| Crystal | System | Functional | Remark | Increase in Gibbs energy at 25 °C across the pair of points setting the barrier in ωB97M-V [kJ mol⁻¹] |
|---|---|---|---|---|
| hydrolytic cleavage of the silicon–nitrogen bond of the SiCN model compound Si(CH₃)(NH₂)₂-NHSiH₃ facilitated by aqueous H₃PO₄ | with 3 extra explicit water molecules and 1 M etchant, via an associative route | B3LYP-D4/C-PCM | this method missed its lab check; probably overstates the barrier, as another protonated group would leave first; ωB97M-V's Si-N barriers are far below those from measured etch rates | 26.7 |
| aqueous cleavage of the Si-C bond of Si(OH)3-C≡CH (a cluster model of a low-k film, as made or after a plasma) by F⁻ | with 3 extra explicit water molecules and 1 M etchant, via an associative route | B3LYP-D4/C-PCM | this method missed its lab check; B3LYP-D4 and ωB97M-V disagree, so the saddle may be misplaced | 86.5 |
| H₃PO₄-assisted hydrolysis of the Si–N bond in the silicon nitride cluster model Si(NH₂)(OH)₂-NH₂ in aqueous solution | with 3 extra explicit water molecules and 1 M etchant, via an associative route | B3LYP-D4/C-PCM | this method missed its lab check; ωB97M-V's Si-N barriers are far below those from measured etch rates | 17.7 |
| reaction of HF with Si(GeH₃)(OH)₂–GeH₃ (model compound for SiGe) that cleaves the Si–Ge linkage in aqueous solution | with 3 extra explicit water molecules and 1 M etchant, via an associative route | B3LYP-D4/C-PCM | this method missed its lab check; ωB97M-V's barriers for Ge and SiGe are far above those from measured etch rates | 60.6 |
| splitting of the germanium model compound GeH(GeH₃)F-GeH₃ at the Ge-Ge bond by the OH⁻ anion in water | with 3 extra explicit water molecules and 1 M etchant, via an associative route | B3LYP-D4/C-PCM | this method missed its lab check; ωB97M-V's barriers for Ge and SiGe are far above those from measured etch rates | 82.5 |
| aqueous-phase reaction in which H₂O₂ oxidizes the Ge-H bond of a Ge(SiH₃)(OH)₂-H cluster used to model SiGe | one-step oxidation, [etchant] = 1 M, 3 extra explicit H2O | B3LYP-D4/C-PCM | this method missed its lab check; B3LYP-D4 and ωB97M-V disagree, so the saddle may be misplaced; ωB97M-V's barriers for Ge and SiGe are far above those from measured etch rates | 110.9 |
| the aqueous cleavage of the Si-N bond of Si(NH2)3-NHSi(CH3)3 (a cluster model of SiCN) by OH⁻ | 3 further explicit waters, etchant at 1 mol/L, associative path | B3LYP-D4/C-PCM | this method missed its lab check; ωB97M-V's Si-N barriers are far below those from measured etch rates | 85.9 |
| Si–N scission of a water-solvated silicon nitride cluster (Si(NH₂)₂F-NH₂) by HF in combination with the H₃O⁺ cation | 3 extra explicit H2O, [preassociated etchant] = 1 M, associative mechanism | B3LYP-D4/C-PCM | this method missed its lab check; a lower path may exist; ωB97M-V's Si-N barriers are far below those from measured etch rates | 55.0 |
| wet-etch step in which aqueous OH⁻ breaks the Al-O bond of the Al₂O₃ cluster model Al(OH)F(H₂O)-OAl(OH)₂(H₂O) | hydrolysis reaction, 3 additional explicit waters, etchant concentration 1 mol/L | B3LYP-D4/C-PCM | this method missed its lab check; the metal has fewer neighbors than in many solids, so may react far more easily than its film; the metal may hold too few waters; ωB97M-V's barriers on metals are below measured ones; forms with a further bridge, which can be much lower, were left out | 36.0 |
| the aqueous oxidation of the Ga-P bond of Ga(OH)2(H2O)-PH2 (a cluster model of GaP) by H2O2 with H3O⁺ | 3 further explicit waters, etchant at 1 mol/L, its parts already together, multistep oxidation | B3LYP-D4/C-PCM | this method missed its lab check; the metal has fewer neighbors than in many solids, so may react far more easily than its film; the metal may hold too few waters; ωB97M-V's barriers on metals are below measured ones | 79.9 |
| wet-etch step in which aqueous OH⁻ breaks the Si-O bond of the SiO₂ cluster model Si(OH)₃-OSi(OH)₃ | with 6 extra explicit water molecules and 1 M etchant, via an associative route | B3LYP-D4/C-PCM | this method missed its lab check | 69.6 |
| the aqueous cleavage of the Ga-N bond of GaCl2(H2O)-NH2 (a cluster model of GaN) by HBr | 3 further explicit waters, etchant at 1 mol/L, its parts already together, a path on which the metal first binds the new group | B3LYP-D4/C-PCM | this method missed its lab check; the metal has fewer neighbors than in many solids, so may react far more easily than its film; the metal may hold too few waters; ωB97M-V's barriers on metals are below measured ones | 54.6 |